First-principles data

Compound & Symmetry & Case & Functional & Remark & Result \\
\hline
rhombohedral Ta2NbW2C5 & R-3m, no. 166 & at 5 GPa & RPBE & - & D(E) averaged from about 0.2 eV below to about 0.2 eV above EF 0.317 states/eV per atom \\
trigonal ordered W0.5Mo0.5Se0.5Te1.5 & P3m1, no. 156 & - & DFT (PBE) & doubtful: it includes the strain energy of another functional's geometry & heat of formation -0.26 eV per atom \\
ZrPI & - & two-dimensional structure, +2% biaxial strain in its plane & r2SCAN meta-GGA & - & lowest zone-center optical phonon frequency (negative if imaginary) 80.43 1/cm \\
HfTa3C4 & Pm-3m & at 7.5 GPa & vdW-DF-cx & - & cell volume per atom 11.1 Å³/atom \\
LaScFe4 & F-43m & - & DFT (PBEsol) & - & cell volume per atom 14.9 Å³/atom \\
RbYAl8 & C2/m & +1% biaxial strain in the (010) plane & DFT-LDA & - & cell length a 12.10 Å; lattice constant b 4.313 Å; cell length c 8.635 Å; theoretical density 3.089 g/cm³; nearest-neighbor distance averaged over all atoms 2.726 Å; shortest Rb–neighbor distance in the first coordination shell 3.385 Å \\
trigonal HfMoN2 & P-3m1, no. 164 & - & MACE-MPA-0 (machine-learned potential) & - & lowest zone-center optical phonon frequency (negative if imaginary) 115.7 1/cm \\
hexagonal ordered InGa0.5Al0.5O3 & P-6m2, no. 187 & - & MS2 & doubtful: it includes the strain energy of another functional's geometry & heat of formation -2.04 eV per atom \\